Simulation summary

Cl/Si(100)-(2×1) (two Cl per dimer, one on each atom), one impact of a neutral 5 eV F atom, incident along the normal, on a line that passes 1.91 Å from Si 1.2 Å below the top and 0.14 Å from Si 2.5 Å below the top, slab at 0 K
functional: r2SCAN molecular dynamics
remark: the total energy wasn't well conserved; one trajectory, not a mean
max. recoil energy (target Si atoms): 4.60 eV
max. recoil energy (target Cl atoms): 0.10 eV

amorphous oxide of Ga and Zn in the atomic ratio 1:1, Zn atom (bonded to 4 O; 3.98 Å from the defect) at an O vacancy holding one H (charge +1; as H on metal; the missing O was bonded to 1 Ga and 3 Zn; nearest metals Zn at 1.9 Å, Zn at 1.9 Å, Ga at 2.0 Å, Zn at 2.4 Å and Zn at 3.7 Å)
functional: r2SCAN
remark: not checked against measurements; a learned potential made the glass; without the cell's charged background, about 0.2 eV higher per unit of positive charge; with the core hole its sign may differ
initial-state contribution to the Zn 1s binding energy shift from the average over Zn atoms in the defect-free film: 0.29 eV
ΔE_B(Zn 1s, initial state) with respect to the same site in the defect-free cell: 0.28 eV

an interstitial N2 molecule in amorphous In-Zn oxide (In:Zn = 2:1), mean over sites beside voids
functional: HSE06
remark: a learned potential made the glass; not checked against measurements; a lower hop is often missed; one hop doesn't show how mobile it is
minimum energy barrier for one N2 hop to another site at charge 0: 1.28 eV

transition state in the aqueous oxidation of the Si-Ge bond of Si(GeH3)3-GeH3 (a cluster model of SiGe) by ClO⁻, 3 further explicit waters, etchant at 1 mol/L, one-step oxidation; at this point: Si-O forms, Ge-O forms, Si-Ge breaks and O-Cl breaks
functional: B3LYP-D4/C-PCM
d(Si–Ge) for the bond to the leaving group: 2.473 Å
magnitude of the unstable-mode frequency: 316 cm^-1
incipient Si–O bond length: 1.828 Å
∠(forming bond, bond to LG): 77 degrees

w-Zn0.67Mg0.33O with 8.33% Sc and 4.17% compensating vacancies on the cation sublattice, stress-free, one quasi-random Zn26Mg16Sc4O48 cell
functional: LDA
remark: not checked against measurements; functionals disagree widely
piezoelectric coupling coefficient k_t^2: 30.2 %

gas-phase protolysis Ti(N(CH3)2)2Cl2 + N2H4 → Ti(N(CH3)2)2(NH2NH)Cl + HCl
functional: PW6B95-D3(BJ)//ωB97X-D3(BJ)
remark: the same calculation in ωB97M-V missed its lab check on activation energies; DFT didn't confirm the whole path
ΔH_TS (298 K, singlet, step 1 of 2, vs. separated reactants): 9.3 kJ/mol

yttrium diffusing through bulk rhodium
functional: RPBE
remark: the same calculation in r2SCAN missed its lab check
activation energy for diffusion (including any defect formation energy): 2.90 eV

B1 MgO, Cr_Mg defect, net spin 2 μB at charge +2 and 3 μB at charge +1
functional: HSE06
remark: such energies were too low in their lab check
vertical luminescence energy for conduction-band electron capture, initial defect charge +2: 4.74 eV
vertical absorption energy for exciting a valence band electron to the defect at charge +2: 1.80 eV

CHCHC* dissociating to CHC* + CH* on Al/Cu-terminated θ-CuAl2 (101)
functional: RPBE//rev-vdW-DF2
activation energy from the adsorbed reactant: 1.56 eV

aqueous oxidation of the Si-H bond of Si-H on the dimer of a nine-atom cage cut from Si(100) and capped with H (a cluster model of silicon) by H2O2 with HCl, 3 further explicit waters, etchant at 1 mol/L, its parts already together, one-step oxidation
functional: ωB97M-V/SMD//B3LYP-D4
remark: this method missed its lab check
reactant complex (RC) electronic energy relative to infinitely separated reactants: -30.3 kJ/mol
relative electronic energy of the product complex (separated reactants set to zero): -452.2 kJ/mol

wurtzite GaN, Mn_Ga-Be_i, charge +1, Cs symmetry, local vibrational mode: the 2nd highest of 7
functional: PBEsol at r2SCAN's lattice
harmonic wavenumber ν̃: 775 cm^-1

the reaction RhCl(CO)2* → Rh(CO)2* + Cl* on Si-terminated MnP-type RhSi(011) (axes b < a < c) precovered with 12.6 H per nm², 1.58 nm² cell
functional: RPBE//rev-vdW-DF2
remark: the layer rearranges into a higher form than its reference, and a lower one may exist
transition-state energy referenced to the vapour-phase reactant: -0.37 eV
transition-state energy relative to that on the clean surface, both referenced to the gas phase: 1.58 eV

amorphous indium gallium oxide (In:Ga = 1:1 in atomic ratio) with interstitial hydrogen, 180-atom sample no. 3
functional: HSE06 + transition-state theory with r2SCAN prefactors
remark: a learned potential made the glass; the activation energy is too high, to judge by measurements
log10 of the frequency factor D_0 for diffusion in cm²/s, charge +1, 100–400 °C: -0.7

isolated slab with 6 metal-atom layers built from bulk P21/c ZrO2 in the (-111) orientation, bare, doped with 2 N for O and 1 O vacancy per 44 Å² cell, dopants in the second cation layer
functional: r2SCAN+rVV10
remark: not checked against measurements; includes a move of the O vacancy to the surface
mean change on doping in the bond vectors of cation layer 1, counted from the face near the dopants: 0.82 Å
mean change on doping in the bond vectors of cation layer 2, counted from the face near the dopants: 0.35 Å
mean change on doping in the bond vectors of cation layer 3, counted from the face near the dopants: 0.15 Å
mean change on doping in the bond vectors of cation layer 4, counted from the face near the dopants: 0.08 Å
mean change on doping in the bond vectors of cation layer 5, counted from the face near the dopants: 0.04 Å
mean change on doping in the bond vectors of cation layer 6, counted from the face near the dopants: 0.03 Å

monoclinic HfO2, N_O-V_O, on the O site with 4 Hf neighbours at a mean 2.20 Å and the O site with 3 Hf neighbours at a mean 2.08 Å, net spin 1 μB at charge 0 and 0 μB at charge -1, in a metastable form at charge -1
functional: r2SCAN
remark: this method missed its lab check
(0/-) defect level above the top of the valence band: 3.77 eV
(0/-) defect level below the bottom of the conduction band: 0.81 eV

WOCl4(gas) + CO(gas) → W(solid) + CO2(gas) + 2 Cl2(gas)
functional: r2SCAN+rVV10//rev-vdW-DF2
remark: this method missed its lab check, putting depositions too far uphill
ΔE_rxn (electronic): 4.31 eV
Gibbs free energy change at 200 °C for gaseous reactants and products each at 1 bar: 3.83 eV
Gibbs free energy change at 300 °C for gaseous reactants and products each at 1 bar: 3.73 eV
Gibbs free energy change at 400 °C for gaseous reactants and products each at 1 bar: 3.63 eV

Al2SiO5 glass, one Ne atom
functional: transition-state theory on PBE0-D3(BJ) on r2SCAN+rVV10 geometries
remark: not checked against measurements; a learned potential made the glass; uncertain by an order of magnitude or more; a real film may be far more permeable
log10 P (P in mol m⁻¹ s⁻¹ Pa⁻¹, dilute gas, 25 °C, median of 5 cells): -44.4
log10 P (P in mol m⁻¹ s⁻¹ Pa⁻¹, dilute gas, 200 °C, median of 5 cells): -33.2
log10 P (P in mol m⁻¹ s⁻¹ Pa⁻¹, dilute gas, 400 °C, median of 5 cells): -27.5
log10 P (P in mol m⁻¹ s⁻¹ Pa⁻¹, dilute gas, 900 °C, median of 5 cells): -21.7

Ga-O bond cleavage by HF in aqueous solution in Ga(OH)2(H2O)-OZn(OH)(H2O)2 (a cluster model for In, Ga, Zn or Sn oxides such as IGZO or ITO), 3 further explicit waters, etchant at 1 mol/L, a path on which the metal first binds the new group
functional: ωB97M-V/SMD//B3LYP-D4
remark: this method missed its lab check; the metal has fewer neighbors than in many solids, so may react far more easily than its film; the metal may hold too few waters; ωB97M-V's barriers on metals are below measured ones; forms with a further bridge, which can be much lower, were left out
Gibbs free energy barrier at 25 °C (largest rise from the reactants or any preceding minimum): 36.1 kJ/mol
decadic logarithm of the Eyring–Polanyi rate per bond in s⁻¹ at 25 °C with etchant at 1 mol dm⁻³: 6.5

β-Si3N4(0001) surface terminated with 6.0 NH2 and 6.0 NH per nm², band of the twist of CH2 bonded to C and N (mixed with the rock of CH3 bonded to C; one mode per cell) at the reacting site after the step N-Hf(NH2)(NEtMe)2* + NH3 → N-Hf(NH2)2(NEtMe)* + HNEtMe (earlier: Hf(NEtMe)4 binds at N-H and loses NEtMe as HNEtMe, then NH3 replaces the grafted group's NEtMe with NH2, releasing HNEtMe), 1.5 nm² cell
functional: PBEsol
remark: not checked against measurements; the product may have lower forms; rough, from few k-points
I_IR per cell (in-plane, x + y): 3.0 km/mol

zincblende GaAs, Ga_As-Zn_Ga, in its lowest form at each charge
functional: DD-r2SCAN
relaxation volume in charge state 0: 6.8 Å^3
minimum dE_f/dε over defect orientations for biaxial tensile strain in the (001) plane, charge state 0: -60 meV/%
largest (most positive or least negative) strain derivative of the formation energy among defect orientations, (001) biaxial tension, q = 0: -25 meV/%
dE_f/dε for uniaxial stress ∥ [110] (ε > 0 in tension, q = 0, min. over orientations): -74 meV/%
strain sensitivity of the defect formation energy under [110] uniaxial tensile stress, signed maximum over orientations (q = 0): 15 meV/%

amorphous oxide of Ga and Zn in the atomic ratio 1:5, O atom (bonded to 1 Ga and 3 Zn at 1.84 to 2.37 Å), defect-free, quenched sample 3
functional: r2SCAN
remark: such values missed their lab check; a learned potential made the glass
¹⁷O C_Q: 3.26 MHz
electric-field-gradient (EFG) asymmetry η: 0.21

amorphous oxide of In and Ga in the atomic ratio 1:2, O atom (neighbours Ga at 1.85 Å (which has 4 O), Ga at 1.92 Å (4 O), In at 2.11 Å (5 O); 2.26 Å from the defect) at an O vacancy (charge +2; the missing O was bonded to 1 In and 2 Ga; nearest metals Ga at 2.0 Å, Ga at 2.3 Å, In at 2.5 Å, Ga at 2.9 Å and Ga at 3.1 Å), 1 eV broadening, energy scale calibrated to ZnO's measured peak
functional: r2SCAN with a full core hole
remark: not checked against measurements; a learned potential made the glass
cross section at the 1st of 4 maxima in the O K-edge NEXAFS spectrum: 0.96 Mb
absolute height of the 2nd of 4 peaks in the oxygen K-edge absorption spectrum: 0.95 Mb
photoabsorption cross-section σ at the 3rd of 4 O K-edge peaks: 1.06 Mb
O K-edge absorption cross section at the 4th of 4 peaks: 0.31 Mb

cubic Y2O3, Co_Y defect, on the Y site with 6 O neighbours at a mean 2.28 Å, net spin 5 μB at charge +3 and 6 μB at charge +2
functional: HSE06
remark: the same atoms are lower as another defect; may be a broken-symmetry spin state; the spin is unsure; the host itself traps this carrier about as well
(3+/2+) defect level above the top of the valence band: 0.29 eV
(3+/2+) defect level below the bottom of the conduction band: 5.37 eV

gaseous SbCl3(NHMe2), name: trichloro(dimethylamine)antimony
functional: binary-encounter-Bethe (BEB) theory on Hartree-Fock orbitals with an ωB97M-V threshold
remark: not checked against measurements
total electron-impact ionization cross section at 70 eV: 21.0 Å²
total electron-impact ionization cross section at 100 eV: 20.2 Å²
total electron-impact ionization cross section at 200 eV: 15.7 Å²
total electron-impact ionization cross section at 500 eV: 9.03 Å²
total electron-impact ionization cross section at 1000 eV: 5.43 Å²

Ge(110) with a full layer of F, one on each top Ge atom, etch step (*Ge)GeF3 + H(g) → *Ge• + GeHF3(g) (H• breaking the last Ge-Ge back bond; once the site has reacted with 2 F2), 1.36 nm² cell
functional: RPBE//r2SCAN+rVV10
remark: r2SCAN+rVV10 missed its lab check on barriers; a barrierless path may exist; semilocal DFT tends to lower or remove radicals' barriers
intrinsic activation energy (relative to the adsorbed reactant): 0.48 eV
E_TS − E_separated reactants: 0.52 eV

C dangling bond (backed by three C) with added H near the interface of SiO2 on diamond(111), 0.9 Å into the diamond from interface 1
functional: HISS
remark: one site in one model; shallow levels aren't counted; a lower structure may be missing
stable charge across the gap of diamond: 0.00 e

4H-SiC, F_C-Ti_Si, 4H polytype, charge 0, C1 but nearly Cs symmetry, atom: the defect's F, with 1 Si and 1 Ti as neighbours
functional: HSE06 at r2SCAN's lattice
Einstein wavenumber ν̃_E in the stiffest direction with the remaining atoms held fixed: 730 cm^-1

HfZrO4 in Pc, Si on Hf's site next to Si on Hf's site, polar orthorhombic phase, Hf and Zr in alternate (001) planes, charge -1, spin 1/2, about C1 symmetry, nucleus: Hf with 7 O at 2.10 to 2.24 Å, 3.68 Å from the atom with the most spin
functional: DD-PBE0 on HSE06 geometries
remark: hardly checked against measurements for such a metal; this charge is never the stable one; the isotropic part lacks core polarization
A_iso(¹⁷⁷Hf): 13.8 MHz
¹⁷⁷Hf anisotropic hyperfine parameter b (A∥ = a + 2b): -0.34 MHz

the reaction AlCpI2* → AlI2* + (Cp)* on Al-terminated NiAl(100)
functional: rev-vdW-DF2
remark: this method missed its lab check
transition-state energy referenced to the vapour-phase reactant: -3.41 eV

CaO in Fm-3m, in shear on (111) along [11-2], other stresses relaxed
functional: r2SCAN
remark: past the first instability in r2SCAN
shear-induced dilatation at 21% shear strain: 4.5 %
shear-induced dilatation at 24.5% shear strain: 6.1 %
shear-induced dilatation at 28% shear strain: 7.9 %
shear-induced dilatation at 31.5% shear strain: 10.1 %
shear-induced dilatation at 35% shear strain: 12.3 %
shear-induced dilatation at 38.5% shear strain: 14.8 %

amorphous HfF4, ligand transfer F* + Al(CH3)3 → CH3* + AlF(CH3)2, which hands CH3 to a top Hf atom (originally bonded to 6 F), 1.39 nm² cell
functional: RPBE//r2SCAN+rVV10
remark: r2SCAN+rVV10 missed its lab check on barriers; a higher saddle may lie on the way; a lower path may exist; a more strongly bound state lies off this path; one site of one small amorphous model
overall activation energy with desorption included, taken as the largest climb from any state to a later one: 0.64 eV

the reaction Al(N(CH3)2)I* → Al(N(CH3)2)* + I* on Al/Cu-terminated η2-CuAl(001) (axes b < c < a)
functional: harmonic transition-state theory on rev-vdW-DF2
remark: this method missed its lab check on barriers
log10 k_f(200 °C) in s⁻¹: 8.4
log10 k_f(300 °C) in s⁻¹: 9.1
log10 k_f(400 °C) in s⁻¹: 9.6
log10 of the backward rate constant in site⁻¹ s⁻¹ at 300 °C and unit coverages: 9.7